Calculated properties

| Compound | Symmetry | Functional | Powder d_eff [pm/V] | max. d_SHG (all polarizations parallel) [pm/V] | Miller δ [pm/V] |
|---|---|---|---|---|---|
| β-SnB4O7 | - | r2SCAN meta-GGA | 1.81 | 2.20 | 0.087 |
| Ba4Bi2O | I4mm | r2SCAN meta-GGA | 26.5 | 49.0 | 0.055 |
| Ag2CdSiSeS3 | Cm | r2SCAN meta-GGA | 8.88 | 19.6 | 0.064 |
| Ba2Ag2SeSF2 | P4mm | r2SCAN meta-GGA | 1.30 | 1.54 | 0.022 |
| Tb3CuSnS7 | P6_3 | r2SCAN meta-GGA | 4.28 | 5.53 | 0.019 |
| ZnBeO2 | I-42d | r2SCAN meta-GGA | 0.94 | 1.28 | 0.055 |
| SrGeTeO6 | P312 | r2SCAN meta-GGA | 0.83 | 1.20 | 0.075 |
| KGeON | Pca2_1 | r2SCAN meta-GGA | 1.29 | 2.94 | 0.099 |